Q: What does LAK on r²SCAN geometries give for an O atom (bonded to 2 In, 1 Ga and 1 Zn at 1.86 to 2.59 Å) in InGaZnO4 (amorphous) (quenched, defect-free, sample ID 7) (remark: such values missed their lab check; a learned potential made the glass)?
A: The C_Q (e²qQ/h) of ¹⁷O is -2.02 MHz.

Q: What does r²SCAN with semicore states give for an O atom (bonded to 4 In at 2.11 to 2.41 Å) in non-crystalline In-Zn oxide of metal composition In:Zn = 5:1 (quenched, defect-free, sample ID 1) (remark: such values missed their lab check; a learned potential made the glass)?
A: The C_Q (e²qQ/h) of ¹⁷O is 2.90 MHz.

Q: What does r²SCAN with semicore states give for an O atom (bonded to 3 In and 1 Ga at 1.87 to 2.35 Å) in amorphous In-Ga-Zn oxide (In:Ga:Zn = 3:1:1) (defect-free, quenched sample 4) (remark: such values missed their lab check; a learned potential made the glass)?
A: The C_Q (e²qQ/h) of ¹⁷O is -2.99 MHz.

Q: What does LAK on r²SCAN geometries give for an O atom (bonded to 1 In, 1 Ga and 1 Zn at 1.88 to 2.09 Å) in amorphous InGaZnO_x (In/Ga/Zn molar ratio 2/1/2) (quenched, defect-free, sample ID 1) (remark: such values missed their lab check; a learned potential made the glass)?
A: The C_Q (e²qQ/h) of ¹⁷O is 4.09 MHz.

Q: What does LAK on r²SCAN geometries give for an O atom (bonded to 2 In and 2 Zn; 3.16 Å from the defect) at an O vacancy holding one H (charge +1; as H on metal; the missing O was bonded to 3 In and 1 Zn; nearest metals In at 1.9 Å, In at 2.5 Å, In at 2.5 Å, Zn at 2.6 Å and In at 3.3 Å) in amorphous InGaZnO_x (In/Ga/Zn molar ratio 5/1/3) (remark: such values missed their lab check; a learned potential made the glass; includes a lasting rearrangement of the glass)?
A: The C_Q (e²qQ/h) of ¹⁷O is -1.74 MHz.

Q: What does HSE06 on r²SCAN geometries give for an O atom (bonded to 2 In and 2 Zn at 1.94 to 2.25 Å) in non-crystalline In-Zn oxide of metal composition In:Zn = 1:1 (quenched, defect-free, sample ID 2) (remark: such values missed their lab check; a learned potential made the glass)?
A: The C_Q (e²qQ/h) of ¹⁷O is 1.31 MHz.

Q: What does r2SCAN meta-GGA give for an O atom (bonded to 2 In, 1 Ga and 1 Zn; 3.40 Å from the defect) at an O vacancy holding one H (charge -1; as H on metal; the missing O was bonded to 2 In and 1 Zn; nearest metals Zn at 1.8 Å, In at 2.1 Å, In at 2.3 Å, In at 3.3 Å and In at 3.4 Å) in amorphous InGaZnO_x (In/Ga/Zn molar ratio 2/1/3) (remark: such values missed their lab check; a learned potential made the glass; metals trap two of the electrons, and in HSE06 such forms are almost never as stable as charge +1; includes a lasting rearrangement of the glass)?
A: The C_Q (e²qQ/h) of ¹⁷O is 3.99 MHz and the electric-field-gradient (EFG) asymmetry η is 0.50.

Q: What does LAK on r²SCAN geometries give for an O atom (bonded to 1 In, 1 Ga and 2 Zn; to 2 In and 2 Zn without the defect; 3.16 Å from the defect) at an O vacancy holding one H (charge -1; as H on metal; the missing O was bonded to 1 In and 2 Zn; nearest metals Zn at 1.9 Å, Zn at 2.3 Å, Zn at 2.9 Å, In at 2.9 Å and Zn at 3.3 Å) in amorphous InGaZnO_x (In/Ga/Zn molar ratio 1/1/2) (remark: such values missed their lab check; a learned potential made the glass; it may ionize in a larger cell; metals trap two of the electrons, and in HSE06 such forms are almost never as stable as charge +1; includes a lasting rearrangement of the glass)?
A: The C_Q (e²qQ/h) of ¹⁷O is 2.82 MHz.

Task: estimate the r2SCAN meta-GGA result for an O atom (bonded to 3 Ga at 1.85 to 1.93 Å) (the higher in coupling of 2 such) in Ga2O3 (amorphous) (quenched, defect-free, sample ID 3) (remark: such values missed their lab check; a learned potential made the glass).
Answer: C_Q (e²qQ/h) of ¹⁷O 5.87 MHz and electric-field-gradient (EFG) asymmetry η 0.28

Q: What does LAK on r²SCAN geometries give for an O atom (bonded to 3 In; 2.99 Å from the defect) at an O vacancy holding one H (charge -1; as H on metal; the missing O was bonded to 2 In and 1 Ga; nearest metals In at 1.7 Å, In at 1.8 Å, In at 2.1 Å, In at 3.0 Å and In at 3.6 Å) in amorphous InGaZnO_x (In/Ga/Zn molar ratio 4/1/1) (remark: such values missed their lab check; a learned potential made the glass; it may ionize in a larger cell; metals trap two of the electrons, and in HSE06 such forms are almost never as stable as charge +1)?
A: The C_Q (e²qQ/h) of ¹⁷O is 5.17 MHz.

Q: What does HSE06 on r²SCAN geometries give for an O atom (bonded to 1 Ga and 3 Zn; 3.86 Å from the defect) at interstitial H (charge +1; as a hydroxyl; nearest metals Zn at 2.5 Å, In at 2.5 Å, Ga at 2.6 Å, Zn at 2.7 Å and Zn at 3.0 Å) in amorphous InGaZnO_x (In/Ga/Zn molar ratio 5/1/6) (remark: such values missed their lab check; a learned potential made the glass; includes a lasting rearrangement of the glass)?
A: The C_Q (e²qQ/h) of ¹⁷O is -2.86 MHz.